Simulation summary

compound; system; method; remark; result
the reaction BH3* + Br* → BH2* + HBr* on Mo(110) precovered with 6.2 Br per nm²; 1.12 nm² cell; harmonic transition-state theory on RPBE//rev-vdW-DF2; the barrier may be too high, as the path starts above the reactants' lowest state; "log10(k_f/s⁻¹) at 200 °C, per site at unit coverages -11.5; log10(k_f/s⁻¹) at 300 °C, per site at unit coverages -7.1; log10(k_f/s⁻¹) at 400 °C, per site at unit coverages -3.9; log10 of the reverse reaction rate per site in s⁻¹ at unit coverages and 300 °C 7.2"
the reaction Ir(MeCp)(chd)* → Ir(MeCp)* + chd* on Ir(111); chd: 1,3-cyclohexadiene; harmonic transition-state theory on rev-vdW-DF2; "this method missed its lab check on barriers; the path may rise further; only an estimate, as no saddle converged"; "log10 k_fwd (s⁻¹) at 200 °C -0.3; log10 k_fwd (s⁻¹) at 300 °C 2.2; log10 k_fwd (s⁻¹) at 400 °C 3.9; log10 of the reverse reaction rate per site in s⁻¹ at unit coverages and 300 °C -25.3; reactive sticking coefficient at 300 °C (log10) -5.9"
conversion of adsorbed CHCHCHCHCO and adsorbed oxygen into adsorbed CCHCHCHCO and adsorbed OH on Rh(111); -; harmonic transition-state theory on optB88-vdW//rev-vdW-DF2; the same calculation in rev-vdW-DF2 missed its lab check on barriers; "log10(k_f/s⁻¹) at 200 °C, per site at unit coverages -1.7; log10(k_f/s⁻¹) at 300 °C, per site at unit coverages 1.0; log10(k_f/s⁻¹) at 400 °C, per site at unit coverages 2.8; log10 of the reverse reaction rate per site in s⁻¹ at unit coverages and 300 °C 3.4"
splitting of W(C2H5)F2* into co-products WF2* and C2H5* on the (110) face of tungsten; -; harmonic transition-state theory on optB88-vdW//rev-vdW-DF2; the same calculation in rev-vdW-DF2 missed its lab check on barriers; "log10 k_fwd (s⁻¹) at 200 °C 7.4; log10 k_fwd (s⁻¹) at 300 °C 8.4; log10 k_fwd (s⁻¹) at 400 °C 9.0; log10 of the reverse reaction rate per site in s⁻¹ at unit coverages and 300 °C 6.2"
reaction ScCp2Cl* → ScCpCl* + (Cp)* on Al/Sc-terminated Al3Sc(111); -; harmonic transition-state theory on r²SCAN+rVV10//rev-vdW-DF2; "the same calculation in rev-vdW-DF2 missed its lab check on barriers; DFT didn't follow the whole path"; "log10 k_fwd (s⁻¹) at 200 °C 10.0; log10 k_fwd (s⁻¹) at 300 °C 10.4; log10 k_fwd (s⁻¹) at 400 °C 10.7; log10 of the reverse reaction rate per site in s⁻¹ at unit coverages and 300 °C 2.9; reactive sticking coefficient at 300 °C (log10) 0.0"
the reaction CH3NHCH2CH* → CH3NCH2CH* + H* on Ni/Si-terminated NiSi(111); -; harmonic transition-state theory on RPBE//rev-vdW-DF2; "the surface itself rearranges; the barrier may be far too high, as the path may not begin at the reactant's lowest pose"; "log10 k_fwd (s⁻¹) at 200 °C 4.2; log10 k_fwd (s⁻¹) at 300 °C 5.7; log10 k_fwd (s⁻¹) at 400 °C 6.9; log10 of the reverse reaction rate per site in s⁻¹ at unit coverages and 300 °C -0.4"
formation of NH* and an adsorbed nitrogen atom from NHN* on nitrogen-terminated ε-TaN(10-11); -; harmonic transition-state theory on optB88-vdW//rev-vdW-DF2; the same calculation in rev-vdW-DF2 missed its lab check on barriers; "log10 k_fwd (s⁻¹) at 200 °C 5.8; log10 k_fwd (s⁻¹) at 300 °C 7.2; log10 k_fwd (s⁻¹) at 400 °C 8.1; log10 of the reverse reaction rate per site in s⁻¹ at unit coverages and 300 °C -9.4"
Al(CH3)2Cl(ads) → Al(CH3)2(ads) + Cl(ads) on the Cu(111) surface; -; harmonic transition-state theory on r²SCAN+rVV10//rev-vdW-DF2; the same calculation in rev-vdW-DF2 missed its lab check on barriers; "log10 k_fwd (s⁻¹) at 200 °C 11.1; log10 k_fwd (s⁻¹) at 300 °C 11.5; log10 k_fwd (s⁻¹) at 400 °C 11.8; log10 of the reverse reaction rate per site in s⁻¹ at unit coverages and 300 °C 11.7; reactive sticking coefficient at 300 °C (log10) 0.0"
AlBrCl_ad → AlCl_ad + Br_ad on Al-terminated γ-TiAl (110); -; harmonic transition-state theory on RPBE//rev-vdW-DF2; -; "log10 k_fwd (s⁻¹) at 200 °C 9.7; log10 k_fwd (s⁻¹) at 300 °C 10.2; log10 k_fwd (s⁻¹) at 400 °C 10.6; log10 of the reverse reaction rate per site in s⁻¹ at unit coverages and 300 °C 11.2"
elementary step *Zn(C2H5)2F + *RuF4 → *Ru(C2H5)F4 + *Zn(C2H5)F on the Ru(0001) surface; -; harmonic transition-state theory on optB88-vdW//rev-vdW-DF2; "the same calculation in rev-vdW-DF2 missed its lab check on barriers; only an estimate, as no saddle converged"; "log10(k_f/s⁻¹) at 200 °C, per site at unit coverages 6.9; log10(k_f/s⁻¹) at 300 °C, per site at unit coverages 7.9; log10(k_f/s⁻¹) at 400 °C, per site at unit coverages 8.6; log10 of the reverse reaction rate per site in s⁻¹ at unit coverages and 300 °C 4.0"
transfer of one bromine atom from adsorbed MoNBr3 to the Mo/N-terminated β-Mo2N(001) surface to leave adsorbed MoNBr2; -; harmonic transition-state theory on rev-vdW-DF2; "this method missed its lab check on barriers; the barrier may be far too high, as the path may not begin at the reactant's lowest pose"; "log10 k_fwd (s⁻¹) at 200 °C 9.1; log10 k_fwd (s⁻¹) at 300 °C 9.7; log10 k_fwd (s⁻¹) at 400 °C 10.1; log10 of the reverse reaction rate per site in s⁻¹ at unit coverages and 300 °C 8.5"
reaction Rh(C2H4)2(Cp)* → Rh(cyclo[CCHCHCHCH])(C2H4)2* + H* on Al/Rh-terminated RhAl(110); -; harmonic transition-state theory on RPBE//rev-vdW-DF2; the reactant is unbound in this method, so this means little; "log10 k_fwd (s⁻¹) at 200 °C 5.4; log10 k_fwd (s⁻¹) at 300 °C 6.7; log10 k_fwd (s⁻¹) at 400 °C 7.5"
reaction Ti(CH3CH(CH3)O)4* → Ti(CH3CH(CH3)O)3* + CH3CH(CH3)O* on Si-terminated C54-TiSi2(111); -; harmonic transition-state theory on r²SCAN+rVV10//rev-vdW-DF2; the same calculation in rev-vdW-DF2 missed its lab check on barriers; "log10 k_fwd (s⁻¹) at 200 °C -1.7; log10 k_fwd (s⁻¹) at 300 °C 0.9; log10 k_fwd (s⁻¹) at 400 °C 2.7; log10 of the reverse reaction rate per site in s⁻¹ at unit coverages and 300 °C -1.8; reactive sticking coefficient at 300 °C (log10) -3.4"
CH3CH* → CH3C* + H* on the Al-terminated RuAl(100) surface; -; harmonic transition-state theory on r²SCAN+rVV10//rev-vdW-DF2; the same calculation in rev-vdW-DF2 missed its lab check on barriers; "log10 k_fwd (s⁻¹) at 200 °C -0.7; log10 k_fwd (s⁻¹) at 300 °C 1.7; log10 k_fwd (s⁻¹) at 400 °C 3.3; log10 of the reverse reaction rate per site in s⁻¹ at unit coverages and 300 °C 7.9"
the reaction Ti(N(CH3)2)4* → Ti(N(CH3)2)3* + N(CH3)2* on Al-terminated Al3Ti(110); -; harmonic transition-state theory on optB88-vdW//rev-vdW-DF2; "the same calculation in rev-vdW-DF2 missed its lab check on barriers; the barrier may be too low, as DFT didn't follow the whole path"; "log10 k_fwd (s⁻¹) at 200 °C 8.9; log10 k_fwd (s⁻¹) at 300 °C 9.7; log10 k_fwd (s⁻¹) at 400 °C 10.3; log10 of the reverse reaction rate per site in s⁻¹ at unit coverages and 300 °C -2.2; reactive sticking coefficient at 300 °C (log10) -0.2"
the reaction CH2NH* → CHNH* + H* on Ni-terminated δ-Ni2Si(100) (axes b < a < c); -; harmonic transition-state theory on r²SCAN+rVV10//rev-vdW-DF2; the same calculation in rev-vdW-DF2 missed its lab check on barriers; "log10 k_fwd (s⁻¹) at 200 °C 9.2; log10 k_fwd (s⁻¹) at 300 °C 9.9; log10 k_fwd (s⁻¹) at 400 °C 10.5; log10 of the reverse reaction rate per site in s⁻¹ at unit coverages and 300 °C 9.4; reactive sticking coefficient at 300 °C (log10) 0.0"
SiBr3CH3* dissociation to SiBr3* + CH3* on Si-terminated WSi2(112) (tetragonal phase); -; harmonic transition-state theory on optB88-vdW//rev-vdW-DF2; the same calculation in rev-vdW-DF2 missed its lab check on barriers; "log10 k_fwd (s⁻¹) at 200 °C -2.3; log10 k_fwd (s⁻¹) at 300 °C 0.4; log10 k_fwd (s⁻¹) at 400 °C 2.4; log10 of the reverse reaction rate per site in s⁻¹ at unit coverages and 300 °C -10.8; reactive sticking coefficient at 300 °C (log10) -11.3"
the reaction Ti(NH2)F* → Ti(NH2)* + F* on N/Ti-terminated TiN(100); -; harmonic transition-state theory on r²SCAN+rVV10//rev-vdW-DF2; the same calculation in rev-vdW-DF2 missed its lab check on barriers; "log10 k_fwd (s⁻¹) at 200 °C -7.5; log10 k_fwd (s⁻¹) at 300 °C -3.7; log10 k_fwd (s⁻¹) at 400 °C -1.1; log10 of the reverse reaction rate per site in s⁻¹ at unit coverages and 300 °C 9.2"
CH3N* → CH3* + N* on the Si-terminated Mo3Si(110) surface; -; harmonic transition-state theory on RPBE//rev-vdW-DF2; -; "log10 k_fwd (s⁻¹) at 200 °C -5.7; log10 k_fwd (s⁻¹) at 300 °C -2.4; log10 k_fwd (s⁻¹) at 400 °C -0.1; log10 of the reverse reaction rate per site in s⁻¹ at unit coverages and 300 °C -2.8"
the reaction SiClN(CH3)2* → SiN(CH3)2* + Cl* on Si-terminated NiSi2(111); -; harmonic transition-state theory on RPBE//rev-vdW-DF2; -; "log10 k_fwd (s⁻¹) at 200 °C 11.4; log10 k_fwd (s⁻¹) at 300 °C 11.9; log10 k_fwd (s⁻¹) at 400 °C 12.2; log10 of the reverse reaction rate per site in s⁻¹ at unit coverages and 300 °C 9.8"